Calculated properties

PBEsol run on (101) surface of α-cristobalite SiO2 with 4.9 Q³ silanols/nm², band of the symmetric Mo-Cl stretch of Cl bonded to Mo (mixed with the Mo-S stretch of SH bonded to Mo; one mode per cell) at the reacting site after the step O-MoCl4* + H2S → O-MoCl3(SH)* + HCl (earlier: MoCl5 binds at O-H and loses Cl as HCl), 1.6 nm² cell (remark: the product may have lower forms) finished: mean length of the stretching bonds = 2.255 Å